Computed values

With ωB97M-V//ωB97X-D3(BJ), we obtain for the gas-phase dissociation ZnCl2(AsH3)⁻ → ZnCl2⁻ + AsH3 (remark: not checked against measurements) a D(0 K) of 0.11 eV.